Within HISS, BaBr₃Cs (Pnma) is found to have a speed of sound (shear waves, polycrystal) of 1.235 km/s and a Debye characteristic temperature from elastic data of 118.5 K. Within r2SCAN meta-GGA, Ge₂NbO₆Sc (Amm2) is found to have a speed of sound (shear waves, polycrystal) of 2.745 km/s and a Debye characteristic temperature from elastic data of 384.0 K. Within MACE-MPA-0 (machine-learned potential), Cu₂S₂SeSnTeZn (Cm) is found to have a speed of sound (shear waves, polycrystal) of 1.939 km/s and a Debye characteristic temperature from elastic data of 226.7 K. Ti3Al2 (R-3m) was studied in DFT (PBEsol), where its speed of sound (shear waves, polycrystal) equals 3.470 km/s and its Debye characteristic temperature from elastic data equals 458.2 K. Within PET-OMat-S (machine-learned potential), S₂Se₂SnZn₂ (C2) is found to have a speed of sound (shear waves, polycrystal) of 2.149 km/s and a Debye characteristic temperature from elastic data of 242.4 K. Within DFT (PBEsol), In₂S₂SnTe₃ (P1) is found to have a speed of sound (shear waves, polycrystal) of 1.242 km/s and a Debye characteristic temperature from elastic data of 125.3 K. HgI₄Pb₂ (C2/m) was studied in rev-vdW-DF2, where its speed of sound (shear waves, polycrystal) equals 0.765 km/s and its Debye characteristic temperature from elastic data equals 69.18 K. Within LDA+U, ordered CoPSe₀.₅S₀.₅ (P2₁) is found to have a speed of sound (shear waves, polycrystal) of 4.681 km/s and a Debye characteristic temperature from elastic data of 651.5 K. Be₂CdS₂Se (C222) was studied in DFT (PBEsol), where its speed of sound (shear waves, polycrystal) equals 3.079 km/s and its Debye characteristic temperature from elastic data equals 400.6 K. NbSiTi (I4mm) was studied in DFT (PBEsol), where its speed of sound (shear waves, polycrystal) equals 3.696 km/s and its Debye characteristic temperature from elastic data equals 492.2 K. Within HSE06+D3(BJ), ordered Sr₀.₅Ca₁.₅P (R3̄m) is found to have a speed of sound (shear waves, polycrystal) of 2.386 km/s and a Debye characteristic temperature from elastic data of 243.0 K. Within PET-OMAD-S (machine-learned potential), ordered Mg₀.₅Cd₀.₅S₀.₇₅Se₀.₂₅ (Cm) is found to have a speed of sound (shear waves, polycrystal) of 2.007 km/s and a Debye characteristic temperature from elastic data of 232.2 K.